[r2SCAN+U] Mg11Ni2Mn7Ge10O40 [R-3m]: lead of parallel spins over the best other order = -34.3 meV per magnetic atom
[r²SCAN] Al2Be6Mn [Imm2]: lead of parallel spins over the best other order = -222 meV per magnetic atom
[r²SCAN] Mn6NbOs3 [R32]: lead of parallel spins over the best other order = -185 meV per magnetic atom
[r2SCAN+U] GeNiO5Pt [P-1]: lead of parallel spins over the best other order = -2.8 meV per magnetic atom
[r2SCAN+rVV10] As2Ba3Cu4Mn2Te4 [I4/mmm]: lead of parallel spins over the best other order = -426 meV per magnetic atom
[r2SCAN+U] Mo3O11Tc [Cm]: lead of parallel spins over the best other order = -166 meV per magnetic atom
[r2SCAN+U+rVV10] Hg2MnF6 [P-1]: lead of parallel spins over the best other order = -1 meV per magnetic atom
[r2SCAN+U] F6LaMn [P2_1/m]: lead of parallel spins over the best other order = -3 meV per magnetic atom